| compound | system | functional | remark | W 4f7/2 core-level binding energy (CLBE, Fermi-level reference, aligned to one measured peak) [eV] | XPS chemical shift of W 4f7/2 from the substrate component [eV] |
|---|---|---|---|---|---|
| W(110) with half a monolayer of O adsorbed at three-fold hollows in a (2×1) pattern | surface W atom (bonded to O and 10 W, and to N of the adsorbate; 1.1 Å below the adsorbate-free surface's top heavy atom; one of 2 alike) beside the adsorbed product of the step N2H4 → NHNH2* + H* (N2H4 dissociates at a bond to H), coverage 0.88 per nm² | PBEsol ΔSCF on r2SCAN+rVV10 geometries | its lab check passed, but had no case like this; the product may have lower forms | 31.52 | 0.13 |